Calculated properties

With r²SCAN, we obtain for the V_La^{×} defect in AuLaOS in Cmme, No. 67 (32-atom host supercell) a mean outward shift of the defect site's first shell of neighbours of 0.267 Å and a largest shift of a host atom of 0.267 Å.
Calculations on the V_Cd^{×} defect (site 3 of 3) in Ga2Cd3GeO8 in Cm, No. 8 (pure-element reservoirs, 28-atom supercell) with AM05 (remark: doubtful: it includes the strain energy of another functional's geometry) yield a formation energy of 4.89 eV.